{"compound": "WCl5 adsorbed on the clean Ti(0001) surface", "system": "adsorbed as the whole molecule, 0.84 per square nanometre", "method": "r²SCAN+rVV10", "remark": "the slab's magnetism is unchecked; the slab's magnetism is probably much exaggerated; at best metastable, as a reacted form is lower in r2SCAN+rVV10", "length of the shortest adsorbate-to-surface W-Ti bond [Å]": 2.54, "length of the shortest adsorbate-to-surface Cl-Ti bond [Å]": 2.45, "largest Δd(W-Cl) on adsorption [Å]": 0.350}